Computed values

## ordered InAs₀.₂Sb₀.₈ (space group R3m)
SG4 results
E_f: -0.03 eV/atom

## ordered PbGe₃.₅Si₀.₅ (space group Cm)
DFT-PBEsol results
E_f: 0.16 eV/atom

## Ba₃Cu₂Cd₂As₄ (space group P3̄m1)
PBEsol+D3(BJ) results
remark: doubtful: it includes the strain energy of another functional's geometry
E_f: -0.69 eV/atom

## TiTa₃C₂ (space group P3m1)
DFT-HSE06 results
E_f: -0.77 eV/atom